According to HSE06, Na2B2O4(OH)4·6H2O (P-1) has a calculated layer band gap of 5.70 eV. At the PBE0 level, Y on Zr's site next to Y on Zr's site in monoclinic ZrO2 (P21/c) (remark: the host may rearrange around Y_Zr–Y_Zr(+1)) shows a transition level above valence band (+1/0) of 0.78 eV. According to r2SCAN+U, a CuNiCr2O8(100) slab (C2/m) (top layer O, then O and Cr) has an empty surface states below conduction bottom of 0.35 eV and a tensile surface stress averaged over directions of 4.7 N/m. According to r²SCAN, dilute-limit Ru incorporation in LaRh3Si2 (Imma) (remark: it replaces Rh) has a heat of solution at saturation of 0.02 eV and a change of volume of 0.0 Å³ per solute atom. According to r2SCAN+rVV10, As2P (C2/m) has an exfoliation energy of 15.7 meV/Å², an exfoliation energy of 67 meV/atom, an exfoliation energy from a better stacking of 19.5 meV/Å², a layer ionisation energy of 5.46 eV and a layer electron affinity of 3.98 eV. According to HSE06, a RuMo2S4(100) slab (P-1) (top layer S, then MoS, from the bulk band edges) has an ionization potential of 5.49 eV. According to HSE06, a MgScRhO4(101) slab (Imma) (top layer half a layer of Sc, then Mg, from the bulk band edges) has an ionization potential of 4.12 eV. At the r²SCAN level, the (100) surface of Fe5CoGe6 (P2/m) (ending in half a plane of FeCo over FeGe3) shows a work function of 4.24 eV.